First-principles data

With r2SCAN+rVV10, we obtain for trigonal InScN₂ in #164 (P3̄m1 configuration, 50% heteroatomic pairs) a V/N of 14.0 Å³ per atom.